First-principles data

monoclinic ZnSnO<sub>2</sub> (zinc tin oxide) (space group Pm), at 4 GPa by DFT (r2SCAN) → lattice constant a 4.691 Å, lattice constant b 3.284 Å, lattice constant c 10.91 Å, density 6.415 g/cm³, mean distance to the nearest neighbour 2.049 Å, shortest distance from Sn to its first shell of neighbours 2.074 Å
orthorhombic ordered Ge<sub>0.875</sub>Si<sub>0.125</sub> (space group Pmm2) by DFT-PBEsol → lattice constant a 4.001 Å, lattice constant b 7.997 Å, lattice constant c 5.644 Å, density 4.934 g/cm³, mean distance to the nearest neighbour 2.434 Å, shortest distance from Si to its first shell of neighbours 2.411 Å
InGaAlSb3 (space group P1), Cm order with 71% unlike pairs by DFT (r2SCAN) → lattice constant a 4.442 Å, lattice constant b 6.296 Å, lattice constant c 7.697 Å, density 5.139 g/cm³, mean distance to the nearest neighbour 2.689 Å
3R-MoSSe (space group R3m) by PBE+D3(BJ) → lattice constant a 3.216 Å, lattice constant c 18.38 Å, density 6.264 g/cm³, mean distance to the nearest neighbour 2.444 Å
rhombohedral Ru-Ir compound Ru<sub>5</sub>Ir (space group R32), -3% uniaxial strain along [11-20] by DFT (r2SCAN) → lattice constant a 4.699 Å, lattice constant c 12.93 Å, density 14.35 g/cm³, mean distance to the nearest neighbour 2.645 Å, shortest distance from Ru to its first shell of neighbours 2.642 Å, longest distance from Ru to its first shell of neighbours 2.744 Å
orthorhombic W<sub>2</sub>SO<sub>9</sub> (space group Cmmm), at 3 GPa by DFT-PBE → lattice constant a 7.243 Å, lattice constant b 11.65 Å, lattice constant c 3.751 Å, density 5.707 g/cm³, mean distance to the nearest neighbour 1.771 Å, shortest distance from O to its first shell of neighbours 1.609 Å
rhombohedral ScIn<sub>2</sub>GaO<sub>6</sub> (scandium indium gallium oxide) (space group R3) by DFT-PBE → lattice constant a 5.394 Å, lattice constant c 14.35 Å, density 6.066 g/cm³, mean distance to the nearest neighbour 2.066 Å
rhombohedral AgCuCl<sub>2</sub> (silver copper chloride) (space group R3m), at 3 GPa by DFT-PBE → lattice constant a 3.758 Å, lattice constant c 21.01 Å, density 4.696 g/cm³, mean distance to the nearest neighbour 2.324 Å, shortest distance from Ag to its first shell of neighbours 2.478 Å, longest distance from Ag to its first shell of neighbours 2.599 Å
tetragonal ordered In<sub>0.25</sub>Sc<sub>0.5</sub>Al<sub>0.25</sub>N (space group P-4m2), -0.75% biaxial strain in the (001) plane by DFT-PBEsol → lattice constant a 3.370 Å, lattice constant c 9.491 Å, density 4.432 g/cm³, mean distance to the nearest neighbour 2.036 Å, shortest distance from In to its first shell of neighbours 2.148 Å, longest distance from In to its first shell of neighbours 2.148 Å
HfSeTe (space group P3m1) by PBE+D3(BJ) → lattice constant a 3.793 Å, lattice constant c 6.375 Å, density 8.052 g/cm³, mean distance to the nearest neighbour 2.732 Å, shortest distance from Te to its first shell of neighbours 2.880 Å, longest distance from Te to its first shell of neighbours 2.880 Å
monoclinic ordered W<sub>0.75</sub>Mo<sub>0.25</sub>O<sub>3</sub> (space group Cm), +2.4% uniaxial strain along [100] by DFT (r2SCAN) → lattice constant a 10.98 Å, lattice constant b 10.81 Å, lattice constant c 3.802 Å, density 6.173 g/cm³, mean distance to the nearest neighbour 1.790 Å, shortest distance from Mo to its first shell of neighbours 1.753 Å
MgLa4Mn (space group F-43m) by DFT-PBE → lattice constant a 14.37 Å
TaTi3Si4 (space group Pmmm), +3% biaxial strain in the (001) plane by DFT (r2SCAN) → lattice constant a 3.687 Å, lattice constant b 4.508 Å, lattice constant c 7.327 Å, density 5.957 g/cm³, mean distance to the nearest neighbour 2.593 Å, shortest distance from Ta to its first shell of neighbours 2.621 Å
hexagonal ScMn<sub>4</sub>AlO<sub>7</sub> (scandium manganese aluminum oxide) (space group P6<sub>3</sub>/mmc) by PBE+U → lattice constant a 3.357 Å, lattice constant c 33.88 Å
SbVSe4 (space group P-6m2), -0.5% uniaxial strain along [11-20] by PBE+D3(BJ) → lattice constant a 3.464 Å, lattice constant c 12.87 Å, density 6.086 g/cm³, mean distance to the nearest neighbour 2.651 Å, shortest distance from Sb to its first shell of neighbours 2.774 Å, longest distance from Sb to its first shell of neighbours 2.776 Å
orthorhombic AgAlOSe (space group Pmm2) by PBE+D3(BJ) → lattice constant a 2.920 Å, lattice constant b 5.167 Å, lattice constant c 6.310 Å, density 4.008 g/cm³, mean distance to the nearest neighbour 2.167 Å